interstitial H at the (100) twin boundary in monoclinic HfO2, most stable interstitial site, charge +1, one solute atom per 1.10 nm²
functional: r²SCAN
remark: not checked against measurements; no finite-size charge correction
energy of the segregated solute minus that of the solute at an interstitial site in bulk HfO2: -0.03 eV